Computed values

compound; space group; theory; result
YTi2Pd9; P4/mmm; r²SCAN; volume 15.5 Å³/atom
CdIn2UCl8; P2/m; r2SCAN+U; "electron density of states mass 13 m_e; effective density of conduction states at 300 K 1.2e+21 per cm³; distance to the next conduction band of its spin 0.37 eV; distance to the conduction bottom of the other spin 1.07 eV; hole mass 1.5 m_e; hole density of states mass 1.1 m_e"
YAg2Sn; Pmmn; r²SCAN; "width of hyperbolic range 0.00 eV; mean interband ε2 from 800 to 2500 nm 31"
C7H7N5O2S; P-1; r2SCAN+rVV10; energy of formation -0.09 eV/atom
WRh6Zn5; Cmmm; r²SCAN; "colour CIELAB (L*) 80; colour CIELAB (a*) -1; colour CIELAB (b*) -1; colour CIELAB (C*) 1"
La2PdAg2; Amm2; r²SCAN; resistivity times mean free path along worst axis 25.4 ×10⁻¹⁶ Ω m²
La2AgAlTe5; Cmc21; r2SCAN+rVV10; "field gradient Vzz (Ag) 2.75 ×10²¹ V/m²; field gradient's asymmetry (Ag) 0.37; field gradient Vzz (Al) -0.75 ×10²¹ V/m²; field gradient's asymmetry (Al) 0.85; quadrupole coupling size (Al) 2.64 MHz; highest NQR line (Al) 0.717 MHz"
SrScAs; P4/nmm; r2SCAN+rVV10; "mean Bader charge (Sr) 1.12 e; mean Bader charge (Sc) 1.18 e; mean Bader charge (As) -2.30 e"
Fe3Pd6Cu2; C2/m; r²SCAN; "plasma frequency 4.76 eV; rms Fermi velocity 4.80 ×10⁵ m/s; resistivity times mean free path 14.5 ×10⁻¹⁶ Ω m²; lowest plasma frequency 4.24 eV; highest plasma frequency 5.09 eV; resistivity times mean free path along best axis 12.8 ×10⁻¹⁶ Ω m²"
Y3N2S; P63/mmc; r²SCAN; energy of formation -2.06 eV/atom
YMgInSn; Pmmm; r²SCAN; resistivity times mean free path along worst axis 14.3 ×10⁻¹⁶ Ω m²
MgAgGa4; F-43m; r²SCAN; "unscreened plasma energy of free electrons 9.57 eV; lowest plasmon 13.18 eV; plasmonic quality −ε1/ε2 at 633 nm 1.9; sunlight absorbed by an opaque piece 14 %; daylight through a 10 nm film 18 %; mean interband ε2 from 800 to 2500 nm 44"